Computed values

Task: estimate the r2SCAN result for Pb2 S1 Se3 Sn2 (Pmm2, orthorhombic) (-0.75% strain applied along the [010] axis) (remark: doubtful: the gap is so narrow that the bands may be crossed or inverted).
Answer: computed smallest direct gap 0.095 eV